First-principles data

compound, symmetry, method, net spin moment [μB per atom]
SrP2O6, P21/c, r2SCAN+rVV10, 0.00
BiIY₂, R3̄m, r2SCAN meta-GGA, 0.00
Au₇Cd₆Ta₃, P4/mmm, DFT-LDA, 0.00
GePtZn, F4̄3m, r2SCAN meta-GGA, 0.00